| Formula | Case | Functional | Remark | Molecular adsorption energy (negative if bound) [eV] |
|---|---|---|---|---|
| amorphous SiO2 with 4.1 OH per nm² | butylsilane adsorbed, 1.45 nm² cell | r2SCAN+rVV10 | not checked against measurements; one patch of a glass that a learned potential made; the slab has a lower form | -0.71 |